PET-OMat-S (machine-learned potential) run on MgSi4Sr7 in P-43m (remark: doubtful: the cell and its end members may not have kept one structure) finished: mixing energy relative to Mg2Si and Sr2Si in the Fm-3m structure = 41.90 meV atom⁻¹